{"compound": "the gas-phase reaction NiCl2(PH3) → NiCl2 + PH3", "method": "ωB97M-V//PBE0-D3(BJ)", "remark": "this method missed its lab check; a ground state's spin is unsure", "Gibbs energy of reaction at 500 K and 1 bar [kJ/mol]": 16, "Gibbs energy of reaction at 700 K and 1 bar [kJ/mol]": -8}